First-principles data

When the gas-phase dissociation Zr(CH2Ph)Cl3⁻ (rearranged) → ZrCl3⁻ + CH2Ph is calculated with ωB97M-V//ωB97X-D3(BJ) (remark: not checked against measurements; a ground state's spin is unsure), the dissociation energy at 0 K is 2.63 eV.
When NH2 neutral loss (Sn(NH2)4⁻ → Sn(NH2)3⁻, gas phase) is calculated with ωB97M-V//ωB97X-D3(BJ) (remark: not checked against measurements), the dissociation energy at 0 K is 1.16 eV.
When the gas-phase dissociation ZrCl4(OMe2)⁺ → ZrCl4⁺ + Me2O is calculated with ωB97M-V//ωB97X-D3(BJ) (remark: not checked against measurements), the dissociation energy at 0 K is 2.25 eV.
When the gas-phase dissociation ZnCl(dmae)⁺ (rearranged) → Zn(dmae) + Cl⁺ (dmae: 2-dimethylaminoethoxo) is calculated with ωB97M-V//ωB97X-D3(BJ) (remark: not checked against measurements), the dissociation energy at 0 K is 9.50 eV.
We ran ωB97M-V//ωB97X-D3(BJ) on the gas-phase dissociation GeH3(OMe)⁻ → GeH2(OMe)⁻ + H (remark: not checked against measurements; the ion is at best metastable) and found that its dissociation energy at 0 K is 0.95 eV.
We ran ωB97M-V//ωB97X-D3(BJ) on the gas-phase dissociation IrCp(CO)(py)⁺ → IrCp(py) + CO⁺ (py: pyridine) (remark: not checked against measurements) and found that its dissociation energy at 0 K is 9.40 eV.
When the gas-phase dissociation Ru(PhEt)(cod)⁻ → Ru(PhEt)⁻ + cod (PhEt: ethylbenzene, cod: 1,5-cyclooctadiene) is calculated with ωB97M-V//ωB97X-D3(BJ) (remark: not checked against measurements; the ion is at best metastable; a dipole-bound anion wouldn't show in this basis), the dissociation energy at 0 K is 2.88 eV.
We ran ωB97M-V//ωB97X-D3(BJ) on H⁻ formation from gas-phase NiHF⁻ by neutral loss of NiF (remark: not checked against measurements) and found that its dissociation energy at 0 K is 4.03 eV.
When the gas-phase dissociation SiMe3(nPr)⁺ → SiMe3 + nPr⁺ (rearranged) is calculated with ωB97M-V//ωB97X-D3(BJ) (remark: not checked against measurements), the dissociation energy at 0 K is 2.17 eV.
We ran ωB97M-V//ωB97X-D3(BJ) on H⁻ formation from gas-phase TaH2F2⁻ by neutral loss of TaHF2 (remark: not checked against measurements; a ground state's spin is unsure) and found that its dissociation energy at 0 K is 3.02 eV.
We ran ωB97M-V//ωB97X-D3(BJ) on the gas-phase dissociation AlCl2(Me-amd)⁻ → AlCl2⁻ + Me-amd (Me-amd: N,N'-dimethylacetamidinato) (remark: not checked against measurements; the ion is at best metastable; a dipole-bound anion wouldn't show in this basis) and found that its dissociation energy at 0 K is 2.84 eV.
When the gas-phase dissociation ZrCl4(NMe3)⁺ (in loosely held pieces) → ZrCl3(NMe3) + Cl⁺ is calculated with ωB97M-V//ωB97X-D3(BJ) (remark: not checked against measurements), the dissociation energy at 0 K is 9.16 eV.